Ba2 Fe1 O6 Sb1 (space group P3m1) by r²SCAN => ρ 6.59 g/cc, decomposition energy ΔE_d (compound minus competing phases) 34 meV per atom, cohesive energy 5.16 eV/atom
Na1 Sb1 Zn1 (space group P4/nmm) by r2SCAN+rVV10 => ρ 4.89 g/cc, decomposition energy ΔE_d (compound minus competing phases) 11 meV per atom, cohesive energy 2.26 eV/atom, DOS at E_F 0.08 per eV per atom
Rb2GeF6 (space group P-3m1) by r²SCAN => formation energy -3.00 eV/atom
Ag1 Te2 Y1 (space group R3m) by HSE06 => theoretical minimum direct band gap 2.40 eV
Cl6 Fe1 Zr1 (space group P-31c) by r2SCAN+rVV10 => energy required to liberate one Cl2 molecule 3.53 eV per molecule, mass of Cl2 liberated in step 1 per unit mass of starting material 19.7 %
Al4 Ir1 La1 Si2 (space group P4/mmm) by r²SCAN => formation energy -0.72 eV/atom
Br8 Ge2 Sn3 (space group R-3m) by r2SCAN+rVV10 => mean atomic volume 32.7 A^3/atom
LiLuTeSe (space group P-3m1) by r2SCAN+rVV10 => formation energy -1.65 eV/atom